Compound, Symmetry, Method, Result
Lu5Ni2In4, Pbam, r2SCAN meta-GGA, Lu 5d projected DOS at the Fermi level (states/eV per Lu atom) 0.62; Lu 4f projected DOS at the Fermi level (states/eV per Lu atom) 0.002; Ni 3d projected DOS at the Fermi level (states/eV per Ni atom) 0.27; In 5s projected DOS at the Fermi level (states/eV per In atom) 0.031; In 5p projected DOS at the Fermi level (states/eV per In atom) 0.33
monoclinic PdCu4Au, P21/m, r2SCAN meta-GGA, Pd 4d projected DOS at the Fermi level (states/eV per Pd atom) 0.22; Cu 3d projected DOS at the Fermi level (states/eV per Cu atom) 0.099; Au 5d projected DOS at the Fermi level (states/eV per Au atom) 0.066
tetragonal ZrCrSi, I4/mmm, r2SCAN meta-GGA, Zr 4d projected DOS at the Fermi level (states/eV per Zr atom) 0.53; Cr 3d projected DOS at the Fermi level (states/eV per Cr atom) 0.51; Si 3p projected DOS at the Fermi level (states/eV per Si atom) 0.10
monoclinic Sc5Mg, Cm, r2SCAN meta-GGA, Sc 3d projected DOS at the Fermi level (states/eV per Sc atom) 0.92
hexagonal Zr3Te4, P63/m, r2SCAN+rVV10, Zr 4d projected DOS at the Fermi level (states/eV per Zr atom) 0.56; Te 5s projected DOS at the Fermi level (states/eV per Te atom) 0.004; Te 5p projected DOS at the Fermi level (states/eV per Te atom) 0.062
monoclinic Ba8AgO2, C2/c, r2SCAN+rVV10, Ba 5d projected DOS at the Fermi level (states/eV per Ba atom) 0.82; Ag 4d projected DOS at the Fermi level (states/eV per Ag atom) 0.024; O 2p projected DOS at the Fermi level (states/eV per O atom) 0.069
rhombohedral La8IrSe4S3, R-3m, r2SCAN+rVV10, La 5d projected DOS at the Fermi level (states/eV per La atom) 0.77; La 4f projected DOS at the Fermi level (states/eV per La atom) 0.099; Ir 5d projected DOS at the Fermi level (states/eV per Ir atom) 0.080; Se 4p projected DOS at the Fermi level (states/eV per Se atom) 0.047; S 3p projected DOS at the Fermi level (states/eV per S atom) 0.042
monoclinic Zr6Pd5Au, C2/m, r2SCAN meta-GGA, Zr 4d projected DOS at the Fermi level (states/eV per Zr atom) 1.23; Pd 4d projected DOS at the Fermi level (states/eV per Pd atom) 0.28; Au 5d projected DOS at the Fermi level (states/eV per Au atom) 0.13
SrRh6Ge4, P-6m2, r2SCAN meta-GGA, Sr 4d projected DOS at the Fermi level (states/eV per Sr atom) 0.19; Rh 4d projected DOS at the Fermi level (states/eV per Rh atom) 0.50; Ge 4s projected DOS at the Fermi level (states/eV per Ge atom) 0.049; Ge 4p projected DOS at the Fermi level (states/eV per Ge atom) 0.14
orthorhombic TiNb6V, Cmmm, r2SCAN meta-GGA, Ti 3d projected DOS at the Fermi level (states/eV per Ti atom) 1.31; Nb 4d projected DOS at the Fermi level (states/eV per Nb atom) 0.91; V 3d projected DOS at the Fermi level (states/eV per V atom) 0.98
La2Pd4AsP3, P-4m2, r2SCAN meta-GGA, La 5d projected DOS at the Fermi level (states/eV per La atom) 0.27; La 4f projected DOS at the Fermi level (states/eV per La atom) 0.074; Pd 4d projected DOS at the Fermi level (states/eV per Pd atom) 0.23; As 4s projected DOS at the Fermi level (states/eV per As atom) 0.021; As 4p projected DOS at the Fermi level (states/eV per As atom) 0.21; P 3p projected DOS at the Fermi level (states/eV per P atom) 0.30
MnZn2, P-62m, r2SCAN meta-GGA, Mn 3d projected DOS at the Fermi level (states/eV per Mn atom) 0.54; Zn 3d projected DOS at the Fermi level (states/eV per Zn atom) 0.007
tetragonal Ta4SiSb2, I4/mcm, r2SCAN meta-GGA, Ta 5d projected DOS at the Fermi level (states/eV per Ta atom) 0.79; Si 3p projected DOS at the Fermi level (states/eV per Si atom) 0.14; Sb 5s projected DOS at the Fermi level (states/eV per Sb atom) 0.031; Sb 5p projected DOS at the Fermi level (states/eV per Sb atom) 0.16
cubic SrNiO3, -, r2SCAN+U, Sr 4d projected DOS at the Fermi level (states/eV per Sr atom) 0.034; Ni 3d projected DOS at the Fermi level (states/eV per Ni atom) 0.15; O 2p projected DOS at the Fermi level (states/eV per O atom) 0.73
orthorhombic VSnSb, Fddd, r2SCAN meta-GGA, V 3d projected DOS at the Fermi level (states/eV per V atom) 1.19; Sn 5s projected DOS at the Fermi level (states/eV per Sn atom) 0.017; Sn 5p projected DOS at the Fermi level (states/eV per Sn atom) 0.18; Sb 5s projected DOS at the Fermi level (states/eV per Sb atom) 0.031; Sb 5p projected DOS at the Fermi level (states/eV per Sb atom) 0.14
monoclinic FePdSb6, C2/m, r2SCAN meta-GGA, Fe 3d projected DOS at the Fermi level (states/eV per Fe atom) 0.004; Pd 4d projected DOS at the Fermi level (states/eV per Pd atom) 0.003; Sb 5s projected DOS at the Fermi level (states/eV per Sb atom) 0.001; Sb 5p projected DOS at the Fermi level (states/eV per Sb atom) 0.002